{"formula": "SnHgAg2Se2S2(010) surface", "sg": "Pc", "xc": "r2SCAN+rVV10", "surface energy σ [J/m2]": 0.28}
{"formula": "PtBaO3", "sg": "P63mc", "xc": "r²SCAN", "magnetic moment per atom [Bohr magnetons per atom]": 0.00}
{"formula": "SrBiFeTiO6", "sg": "R3", "xc": "r2SCAN+U", "cell volume per atom [Å³/atom]": 12.4}
{"formula": "defect chalcopyrite Ga2HgSe4", "sg": "I-4", "xc": "r²SCAN", "ρ [g/cm^3]": 5.95, "formation energy with respect to competing phases [meV/atom]": -31, "cohesive energy [eV/atom]": 2.93, "experiment": "density = 6.1 g/cm³ (tetragonal)"}
{"formula": "V4Ni2O9", "sg": "C2/c", "xc": "r2SCAN+U+rVV10", "cell volume per atom [Å³/atom]": 9.9}
{"formula": "Be2PN3", "sg": "Cmc21", "xc": "r2SCAN+rVV10", "modulus of rigidity (G) [GPa]": 195, "Young's modulus [GPa]": 459}
{"formula": "Os2Ge3", "sg": "P-4c2", "xc": "GW (G₀W₀@r2SCAN)", "calculated Eg [eV]": 1.19}
{"formula": "Y2O2(O2)", "sg": "C2/m", "xc": "r²SCAN", "modulus of rigidity (G) [GPa]": 48, "Young's modulus [GPa]": 131}
{"formula": "rock-salt SnTe", "sg": "Fm-3m", "xc": "HSE", "calculated direct band gap [eV]": 0.20, "calculated E_gap with SO coupling [eV]": 0.00, "experiment": "band gap = 0.18 eV, band gap = 0.3 eV (NaCl type)"}
{"formula": "Zn3Ni2Sc3", "sg": "Cmcm", "xc": "r²SCAN", "cell volume per atom [Å³/atom]": 16.5}
{"formula": "Ni5GeAs", "sg": "P4/mmm", "xc": "r²SCAN", "modulus of rigidity (G) [GPa]": 65, "Young's modulus [GPa]": 175}
{"formula": "AlCoFe6(100) surface", "sg": "P4/mmm", "xc": "r²SCAN", "surface energy σ [J/m2]": 2.42}
{"formula": "Pd3Pr2P4", "sg": "P-4m2", "xc": "r²SCAN", "bulk modulus B [GPa]": 122}
{"formula": "HfBa2O4(001) surface", "sg": "I4/mmm", "xc": "r²SCAN", "ionization potential (IP) [eV]": 3.82}
{"formula": "SrCdC2O6", "sg": "R-3", "xc": "HSE", "calculated Eg [eV]": 5.48}
{"formula": "Pd2Ni5", "sg": "Ibam", "xc": "r²SCAN", "magnetic moment per atom [Bohr magnetons per atom]": 0.65}